We ran r2SCAN+rVV10 on a (100)-oriented surface of Ca6ZnAl [I4/mmm] (10.5 Å thick film) (remark: doubtful: it includes the strain energy of another functional's geometry) and found that its surface energy γ is 0.65 J m⁻².